Compound; Symmetry; System; Method; Remark; Result
orthorhombic MgCoP; Pnma; -; DFT (r2SCAN); -; "Θ_CW 78 K; maximum magnon velocity 30 km/s"
monoclinic Na2PtIr2S6; C2/m; -; DFT (r2SCAN); -; "size of the Ir NMR quadrupolar coupling C_Q 218 MHz; max. NQR freq. (Ir) 110 MHz"
orthorhombic calcium bismuth tantalate; -; W(Ta), Δμ at the growth limit of lowest defect ΔH_f; r2SCAN with HSE06 band edges; -; "charge-state +1 formation energy (E_F at the VB maximum) -2.40 eV; charge-state 0 formation energy (E_F at the VB maximum) 1.02 eV; charge-state -1 formation energy (E_F at the VB maximum) 5.02 eV"
Sr3LaAu4; Im-3m; -; DFT (r2SCAN); -; electric field gradient V_zz at Au -2.82 ×10²¹ V/m²
tetragonal CaFe2Si2B; P4/mmm; -; r2SCAN + SOC; -; "anisotropy constant K -0.54 MJ/m³; MAE -0.14 meV per magnetic atom"
cubic Sr4Fe3MoO12; Im-3m; -; DFT (r2SCAN); -; Θ_CW -253 K
rhombohedral AgScSeS; R3m; -; HSE06 + SOC; -; "intrinsic a-axis thermopower at 900 K 20 uV/K; c-axis Seebeck coefficient α_c (undoped, T = 900 K) 69 uV/K"
monoclinic MnCo3As4; P2/m; -; r2SCAN + SOC; -; "anisotropy constant K 0.26 MJ/m³; MAE 0.063 meV per magnetic atom; μ₀H_K 1.1 T; hardness parameter κ 0.99; theoretical maximum energy product 67 kJ/m³"
tetragonal Sr2MnNbO6; I4/m; -; r2SCAN+U; -; ΔE_f -3.02 eV per atom
hexagonal BaTiO3; P63/mmc; Cl on O's site, site 6h at 0.52 0.04 0.25, in the growth that favours it most; r2SCAN with HSE06 band edges; "further charges may be stable; The perfect crystal gains by a distortion that a defect or a carrier set off in another calculation, so it is probably unstable at 0 K, and these numbers are for the undistorted form"; charge-state +1 formation energy (E_F at the VB maximum) -1.68 eV
orthorhombic ordered Cd0.5Zn0.5O; Pna2_1; Cl(O), Wyckoff position 4a at (0.1, 0.14, 0.41), chemical potentials most favourable to the defect; r2SCAN with HSE06 band edges; further charges may be stable; defect formation energy at mid-gap -0.68 eV
Sr2Al6O11; Pnnm; holes; HSE06 + SOC; The holes are so heavy that they may hop rather than move in bands, which the calculation assumes; "maximum S²σ/τ at 300 K 3.0 ×10¹⁰ W/(m K² s); maximum S²σ/τ at 600 K 2.3 ×10¹⁰ W/(m K² s); maximum S²σ/τ at 900 K 2.2 ×10¹⁰ W/(m K² s)"
Mg2RhIrO6; R3; 193Ir Mössbauer spectrum; DFT (r2SCAN); -; "Mössbauer quadrupole splitting of iridium 2.25 mm/s; electric field gradient V_zz at Ir 14.6 ×10²¹ V/m²; EFG asymmetry (Ir) 0.00"
orthorhombic ZnInAlO4; Cmcm; Si(Al), Δμ at the growth limit of lowest defect ΔH_f; r2SCAN with HSE06 band edges; -; charge-state 0 formation energy (E_F at the VB maximum) 0.31 eV
trigonal PbB2O3F2; P31m; -; GW (G0W0 from r2SCAN); -; "calculated lowest direct bandgap 8.39 eV; Z_VBM 0.82; calculated E_gap with SO coupling 7.57 eV; calculated SOC-corrected minimum direct gap 7.71 eV"
silver aluminate (10-10) (P6_3/mmc) on zinc gallate (100) (Fd-3m); -; -; r2SCAN+rVV10; -; work of separation per unit area 0.73 J m⁻²